DFT results

TiWSi2O8 (Imm2) was studied in r2SCAN+rVV10 (remark: doubtful: the cell and its end members may not have kept one structure), where its energy relative to the composition-weighted average of WSiO4 and TiSiO4 in their I41md forms equals -23.00 meV atom⁻¹.